We ran r2SCAN meta-GGA on BaTiMnAs2O (space group Pmmm, No. 47) and found that its net moment is 0.6 μB per atom. When HfNi2Ga (space group Fm-3m) (on the lattice of TiNi2Ga) is calculated with WC, the net moment is 0.0 μB per atom. When V2MoZn (space group P4/nmm, No. 129) is calculated with GGA-PBEsol, the net moment is 0.2 μB per atom. When MoPt3Al2 (space group P4/mmm, No. 123) (constrained to the MoRu3Al2 lattice) is calculated with HSE06 hybrid DFT, the net moment is 0.1 μB per atom. We ran LDA+SOC on L12 trinickel aluminide (uniaxial strain ∥ [001]: -1%) and found that its net moment is 0.1 μB per atom. Experimentally, unstrained Ni3Al (Pm-3m) has a saturation moment per atom of 0.0563 μB (magnetization measurement). When D019 Mn3Ge is calculated with PBEsol+SOC, the net moment is 2.2 μB per atom. As measured, Mn3Ge (D0_22, I4/mmm) has a saturation moment per atom of 0.23 μB (298 K, composition Mn3.4Ge). When CaV2O4 (space group Fd-3m, No. 227) is calculated with WC, the net moment is 0.6 μB per atom. We ran PBEsol+SOC on PrCo2B2 (space group I4/mmm, No. 139) and found that its net moment is 0.4 μB per atom. In the lab, it shows a saturation moment per atom of 0.334 μB. We ran HSE06 hybrid DFT on Ni3Ga (space group Pm-3m) and found that its net moment is 0.3 μB per atom. As measured, Ni3Ga (Pm-3m) has a saturation moment per atom of 0.122 μB (doped with 1 at.% Fe; printed per Fe atom, magnetization). When Y2Co2In (space group Immm, No. 71) is calculated with r2SCAN meta-GGA, the net moment is 0.4 μB per atom. We ran DFT-LDA on FeVF6 (space group Fm-3m) (on the lattice of FeNbF6) (remark: doubtful: the cells may be in different spin or electronic states, so their differences needn't come from the stated change) and found that its net moment is 0.8 μB per atom. We ran r2SCAN meta-GGA on CoNi3 (space group P4/mmm, No. 123) and found that its net moment is 1.0 μB per atom. Experiment gives Co0.25Ni0.75 (alloy, fcc, Fm-3m) a saturation moment per atom of 0.876 μB (298 K).